## tetragonal Cu$_{2}$PdAgHf$_{2}$ [I4/mmm]
MACE-MPA-0 (machine-learned potential) results
shear modulus (Hill average): 51.03 GPa
Young's modulus (Hill average): 135.9 GPa
highest zone-centre vibration of the computed cell: 160.2 cm⁻¹
energy of mixing from HfPdCu and HfAgCu in the P4/mmm structure: -9.626 meV/atom
Poisson's ratio (Hill average): 0.331
longitudinal speed of sound in a polycrystal: 4.175 km/s